Simulation summary

With r²SCAN+rVV10, we obtain for the (110) facet of monoclinic SbF5 (C2/c) (top layer F, then F, F, F and F) an outward relaxation of surface F atoms relative to the slab center of 0.02 Å.
Calculations on the (001) facet of orthorhombic Cu2Si (Immm) (top layer a half layer of Si, then Cu) with r2SCAN yield an outward relaxation of surface Si atoms relative to the slab center of -0.15 Å.
Calculations on the (10-1) surface of CaAsO3 (P-1) (ending in As over O) with r2SCAN yield an outward relaxation of surface As atoms relative to the slab center of 0.00 Å.
Calculations on the (100) surface of YRuSi (Pnma) (ending in Si over Ru) with r2SCAN yield an outward relaxation of surface Si atoms relative to the slab center of 0.00 Å.
With r2SCAN, we obtain for the (31-42) surface of Sr6YRh(BO3)6 (R-3) (ending in Sr (out of Sr2BO) over O, half a plane of O, half a plane of O, SrBO (out of Sr2BO) and SrB2O3) an outward relaxation of surface Sr atoms relative to the slab center of -0.27 Å.
With r²SCAN+rVV10, we obtain for the (0001) facet of trigonal ZrP2O6F2 (P-3m1) (top layer F, then P) an outward relaxation of surface F atoms relative to the slab center of 0.01 Å.
With r2SCAN, we obtain for the (100) facet of orthorhombic HfNiGe (Pnma) (top layer Hf, then Ni) an outward relaxation of surface Hf atoms relative to the slab center of -0.30 Å.
With r2SCAN, we obtain for the (0001) facet of trigonal MnCo3Ga2 (P-3m1) (top layer a half layer of Ga, then Co and Ga) an outward relaxation of surface Ga atoms relative to the slab center of 0.01 Å.
With r²SCAN+rVV10, we obtain for the (110) facet of monoclinic PdSe2O5 (C2/c) (top layer SeO, then 2 O) an outward relaxation of surface Se atoms relative to the slab center of -0.04 Å and an outward relaxation of surface O atoms relative to the slab center of 0.07 Å.
With r2SCAN, we obtain for the (110) facet of tetragonal La3Ni2B2N3 (I4/mmm) (top layer a half layer of Ni, then La3B2N3) an outward relaxation of surface Ni atoms relative to the slab center of -0.28 Å.
With r2SCAN, we obtain for the (001) facet of orthorhombic CsHSi2O5 (Pnma) (top layer a half layer of H, then Cs) an outward relaxation of surface H atoms relative to the slab center of -0.24 Å.
With r2SCAN, we obtain for the (110) surface of Ga2S3 (Imm2) (ending in S over Ga) an outward relaxation of surface S atoms relative to the slab center of 0.02 Å.
Calculations on the (101) facet of tetragonal Sm2BiO2 (I4/mmm) (top layer a half layer of Bi, then O) with r2SCAN yield an outward relaxation of surface Bi atoms relative to the slab center of -0.63 Å.
Calculations on the (01-1) facet of triclinic In7Ga3 (P-1) (top layer a half layer of Ga, then In) with r2SCAN yield an outward relaxation of surface Ga atoms relative to the slab center of -1.85 Å.
Calculations on the (10-10) surface of AcCl3 (P63/m) (ending in Cl over Cl and Ac) with r²SCAN+rVV10 yield an outward relaxation of surface Cl atoms relative to the slab center of 0.03 Å.
Calculations on the (001) surface of TeSeO (P21/m) (ending in Se over Te) with r²SCAN+rVV10 yield an outward relaxation of surface Se atoms relative to the slab center of 0.06 Å.